First-principles data

formula  space group  case  method  remark  result
β-silicon nitride  #176  titanium–carbon defect pair (Ti_{Si}–C_{Si}), net magnetization 0 μB (q = -2), 1 μB (q = -3), metastable geometry for q = -3  DD-r2SCAN  the spin is unsure; such values missed their lab check  full width at half maximum of the emission band at 0 K for electron capture at charge -2 0.54 eV; luminescence band width at 0 K for capture of a hole by the defect with charge -3 0.55 eV
gallium antimonide (GaSb)  -  vacant gallium site (Va_{Ga}), overall spin moment 1 μB when the defect charge is -2, 0 μB when it is -3  HSE06  such values missed their lab check  full width at half maximum of the emission band at 0 K for electron capture at charge -2 0.08 eV; luminescence band width at 0 K for capture of a hole by the defect with charge -3 0.05 eV
alpha-alumina  -  vacancy–carbon defect pair (Va_{O}–C_{O}), net magnetization 0 μB (q = +2), 1 μB (q = +1), metastable geometry for q = +1  HSE06  it has rearranged away from the named sites; a lower electronic state was found; such values missed their lab check  luminescence band width at 0 K for capture of a hole by the defect with charge +1 0.67 eV
zinc blende SiGe  #216  substitutional zinc on the silicon site (Zn_{Si}), alloy with ordered site occupancy, spin-only moment 2 μ_B at charge state 0, 1 μ_B at charge state -1  DD-r2SCAN  the spin is unsure; depends on the cell's size; such values missed their lab check  full width at half maximum of the emission band at 0 K for electron capture at charge 0 0.06 eV; luminescence band width at 0 K for capture of a hole by the defect with charge -1 0.05 eV
monoclinic HfO2  P21/c  interstitial Ni, net spin 0 μB at charge +2 and 1 μB at charge +1  r²SCAN  such values missed their lab check  full width at half maximum of the emission band at 0 K for electron capture at charge +2 0.59 eV
4H-silicon carbide  #186  titanium–phosphorus defect pair (Ti_{Si}–P_{C}), on the quasi-cubic site of C and the quasi-cubic site of Si, net spin 0 μB at charge +1 and 1 μB at charge 0  HSE06  such values missed their lab check  luminescence band width at 0 K for capture of a hole by the defect with charge 0 0.39 eV
silicon (Si)  -  gallium–aluminum defect pair (Ga_{Si}–Al_{Si}), overall spin moment 1 μB when the defect charge is -1, 0 μB when it is -2  HSE06  the pair isn't bound at some charges; such values missed their lab check  luminescence band width at 0 K for capture of a hole by the defect with charge -2 0.16 eV
HfSiO4  I41/amd  B on Si's site, net spin 1 μB at charge 0 and 0 μB at charge -1  HSE06  such values missed their lab check  full width at half maximum of the emission band at 0 K for electron capture at charge 0 0.61 eV
gallium nitride (GaN)  -  nitrogen–indium defect pair (Nᵢ–In_{Ga}), overall spin moment 1 μB when the defect charge is +2, 2 μB when it is +1  DD-r2SCAN  the pair isn't bound at some charges; such values missed their lab check  full width at half maximum of the emission band at 0 K for electron capture at charge +2 0.52 eV
bixbyite yttrium oxide  -  substitutional cobalt on the yttrium site (Co_{Y}), 6-fold O-coordinated Y site, mean distance 2.28 Å, total magnetic moment 5 μB for q = +3 and 6 μB for q = +2  HISS  the same atoms are lower as another defect; may be a broken-symmetry spin state; the spin is unsure; a lower electronic state was found; such values missed their lab check  full width at half maximum of the emission band at 0 K for electron capture at charge +3 0.57 eV
rutile titanium dioxide  -  substitutional cobalt on the titanium site (Co_{Ti}), overall spin moment 4 μB when the defect charge is -1, 3 μB when it is -2  DD-r2SCAN  the spin is unsure; depends on the cell's size; the host also self-traps holes; such values missed their lab check  luminescence band width at 0 K for capture of a hole by the defect with charge -2 0.50 eV
beta-gallium oxide  -  vacancy–sulfur defect pair (Va_{Ga}–S_{O}), Ga site with 4 O neighbours at a mean 1.84 Å and O site with 3 Ga neighbours at a mean 1.91 Å, magnetic moment 1 μ_B at q = -2 and 0 μ_B at q = -3  HISS  one charge is never the lowest (negative U); such values missed their lab check  full width at half maximum of the emission band at 0 K for electron capture at charge -2 0.52 eV
α-quartz silica  #154  oxygen divacancy (Va_{O}–Va_{O}), overall spin moment 0 μB when the defect charge is +2, 1 μB when it is +1  DD-r2SCAN  one charge is never the lowest (negative U); an unsure charge correction; such values missed their lab check  luminescence band width at 0 K for capture of a hole by the defect with charge +1 0.69 eV
cubic scandium oxide  -  substitutional magnesium on the scandium site (Mg_{Sc}), 6-coordinate Sc site, mean Sc–O bond length 2.12 Å, spin-only moments 1 μB (charge 0) and 0 μB (charge -1), charge -1 in a higher-lying local minimum  HISS  the same atoms are lower as another defect; such values missed their lab check  full width at half maximum of the emission band at 0 K for electron capture at charge 0 0.66 eV
diamond (carbon)  -  substitutional gold atom (Au_{C}), overall spin moment 1 μB when the defect charge is +2, 2 μB when it is +1  HISS  the spin is unsure; such values missed their lab check  full width at half maximum of the emission band at 0 K for electron capture at charge +2 0.17 eV; luminescence band width at 0 K for capture of a hole by the defect with charge +1 0.20 eV
wurtzite AlN  P63mc  Hf on Al's site, net spin 0 μB at charge +1 and 1 μB at charge 0  HISS  such values missed their lab check  luminescence band width at 0 K for capture of a hole by the defect with charge 0 0.60 eV
HZO (HfZrO₄)  #7  substitutional nitrogen on the oxygen site (N_{O}), at an O site coordinated by 2 Hf and 2 Zr (mean distance 2.19 Å), magnetic moment 1 μB in charge state +4 and 0 μB in charge state +3  DD-r2SCAN  it has rearranged away from the named sites; one charge is never the lowest (negative U); such values missed their lab check  full width at half maximum of the emission band at 0 K for electron capture at charge +4 0.59 eV
gallium phosphide (GaP)  -  interstitial gallium (Gaᵢ), net magnetization 1 μB (q = +2), 0 μB (q = +1), metastable geometry for q = +1  HSE06  such values missed their lab check  full width at half maximum of the emission band at 0 K for electron capture at charge +2 0.15 eV; luminescence band width at 0 K for capture of a hole by the defect with charge +1 0.16 eV
A-lanthanum oxide  -  substitutional tin on the lanthanum site (Sn_{La}), overall spin moment 1 μB when the defect charge is 0, 0 μB when it is -1  DD-r2SCAN  one charge is never the lowest (negative U); such values missed their lab check  full width at half maximum of the emission band at 0 K for electron capture at charge 0 0.54 eV
rutile tin dioxide  -  substitutional osmium on the tin site (Os_{Sn}), overall spin moment 3 μB when the defect charge is +1, 2 μB when it is 0  HISS  such values missed their lab check  full width at half maximum of the emission band at 0 K for electron capture at charge +1 0.49 eV; luminescence band width at 0 K for capture of a hole by the defect with charge 0 0.49 eV
gallium arsenide (GaAs)  -  substitutional iridium on the gallium site (Ir_{Ga}), overall spin moment 1 μB when the defect charge is +1, 2 μB when it is 0  r²SCAN  the spin is unsure; such values missed their lab check  full width at half maximum of the emission band at 0 K for electron capture at charge +1 0.10 eV; luminescence band width at 0 K for capture of a hole by the defect with charge 0 0.10 eV
m-zirconia  -  substitutional arsenic on the oxygen site (As_{O}), 3-fold Zr-coordinated O site, mean distance 2.09 Å, total magnetic moment 1 μB for q = 0 and 0 μB for q = -1  r²SCAN  it has rearranged away from the named sites; one charge is never the lowest (negative U); the host also self-traps holes; such values missed their lab check  luminescence band width at 0 K for capture of a hole by the defect with charge -1 0.48 eV
monoclinic IGZO (InGaZnO₄)  #10  oxygen–aluminum defect pair (Oᵢ–Al_{Ga}), ordered-cation model, N↑ − N↓ equivalent to 1 μB at q = +1 and 0 μB at q = 0  HISS  such values missed their lab check  full width at half maximum of the emission band at 0 K for electron capture at charge +1 0.61 eV